Calculated properties

* NbCo3, (0001) film, about 14 Å thick, with Cu for the outermost Co: vdW-DF2 net magnetic moment μ 0.11 μ_B/atom
* Zn2SiO4 phase II, Se dopant on a Si site, 1 in 6: HSE06 (remark: doubtful: it includes the strain energy of another functional's geometry) substitution energy 9.51 eV
* CsAlTe2(0 0 1) surface (C2/c, #15), 11.9 Å film: r²SCAN surface energy γ 0.32 J m⁻²
* VNiGa2 (P4/mmm): MACE-MPA-0 (machine-learned potential) formation energy from the elements -0.25 eV per atom
* Ca4FeO5 (I4/m), (100) surface, 11.0 Å film: r²SCAN avg. NN distance rNN 2.202 Å, slab thickness between the outermost nuclei 10.51 Å, closest atom–atom distance 2.042 Å
* LiO3(0 1 0) surface (Imm2, #44), 5.0 Å film: HISS theoretical energy band gap 0.00 eV
* Ag3Te (Pm-3m), (111) surface, 9.8 Å film: MS-PBEl DOS near EF (about ±0.2 eV) 0.225 states/eV per atom
* CaNiIn2(0 0 1) surface (Cmcm, #63), 7.5 Å film: HSEsol electron work function 3.94 eV
* Ca2MgCu4Ga3 (C222, #21), Li dopant on a Cu site (site 2 of 3), 1 in 12: BEEF-vdW substitution energy 0.04 eV
* Sc2Ni2In, film with its surfaces parallel to the (100) planes, about 7 Å thick (on the ordered crystal's own axes), with Pd for the outermost Ni: LDA DOS near EF (about ±0.2 eV) 0.716 states/eV per atom
* TiTe2 (P63mc, #186), two-dimensional structure, 2 layers: vdW-DF-cx DOS near EF (about ±0.2 eV) 0.487 states/eV per atom
* Lu2Ni2In, film with its surfaces parallel to the (100) planes, about 7 Å thick: PBEsol DOS near EF (about ±0.2 eV) 0.745 states/eV per atom
* Zr4ZnGa (P4/mcc, #124), neutral Zr-on-Zn antisite defect, 24-atom cell: HSE06 (remark: doubtful: the average over energy may be far from the value at the Fermi level itself, and can even change the other way) DOS near EF (about ±0.4 eV) 0.777 states/eV per atom
* YRhBi2(1 0 0) surface (P4/nmm, #129), 11.3 Å film: LDA theoretical energy band gap 0.00 eV
* SnGeSi2O8 (P2/m), neutral Si vacancy, 48-atom cell, from the pure elements: PBEsol formation energy 13.94 eV
* GdOCl (P4/nmm, #129): MS1 largest single-site spin moment (m_max) 6.822 Bohr magnetons
* V3Al (Pm-3n, #223), Nb dopant on an Al site, 12.5% Nb: r²SCAN DOS near EF (about ±0.4 eV) 1.290 states/eV per atom
* MgMo4Ir5(1 1 0) surface (P4/mmm, #123), 7.8 Å film: HISS (remark: doubtful: it includes the strain energy of another functional's geometry) surface energy γ 3.32 J m⁻²
* Ga3As2Sb (R3, #146), neutral native Sb interstitial, 24-atom cell, from the pure elements: HSE06 (remark: doubtful: it includes the strain energy of another functional's geometry) formation energy 3.82 eV
* BaYSe2F (P4/mmm), La substituting for Y, 1 in 8: r²SCAN lattice constant a 5.622 Å, lattice parameter c 4.383 Å, ⟨dNN⟩ (dopant site, 2-fold coordination) 2.305 Å, relative change in mean atomic volume 1.877 %
* La2BiSbTe2 (P-4m2, #115), neutral Bi-on-La antisite defect, 24-atom cell, from the pure elements: r2SCAN+D3(BJ)-ATM formation energy 4.72 eV
* Au7Al3 (P63mc, #186), neutral Al-on-Au antisite defect (12-fold site), 40-atom cell: HSE06 DOS near EF (about ±0.4 eV) 0.252 states/eV per atom
* Au2MgSiS3Se (Cm, #8): HSE06 lattice constant a 7.951 Å, b-axis lattice constant 7.857 Å, lattice parameter c 6.953 Å, density 5.738 g/cm^3, avg. NN distance rNN 2.250 Å, mean interatomic distance between silicon and its 4 nearest neighbouring atoms 2.177 Å
* V2PdAgS4 (P-3m1, #164): PET-OMat-S (machine-learned potential) lowest zone-center optical phonon frequency (negative if imaginary) 37.78 cm^-1